A Ga atom (bonded to 4 O at 1.87 to 1.92 Å; 3.3 Å from the defect's centre; 0.5 Å into the amorphous InGaZnO4 from the interface) at a Ga vacancy with added 2 H (charge +1; 2.0 Å into the amorphous InGaZnO4 from the interface) in a stack of amorphous InGaZnO<sub>4</sub> capped with amorphous Al<sub>2</sub>O<sub>3</sub> was studied in DFT-HSE06 (remark: one small model of the interface; includes a wider rearrangement of the stack), where its intrinsic-atomic-orbital (IAO) charge of Ga (ground state) equals 1.05 e. A Ga atom (bonded to 3 N at 1.86 to 1.87 Å; 2.4 Å from the defect's centre; 0.8 Å into the GaN from the interface at the Ga face (0001) of GaN) at an N vacancy (charge +3; 1.6 Å into the GaN from the interface at the Ga face (0001) of GaN) in a stack of epitaxial Al<sub>0.25</sub>Ga<sub>0.75</sub>N on GaN(0001) with no misfit strain relaxation was studied in DFT-HSE06 (remark: one small model of the interface; the alloy is an ordered stand-in), where its intrinsic-atomic-orbital (IAO) charge of Ga (ground state) equals 0.88 e.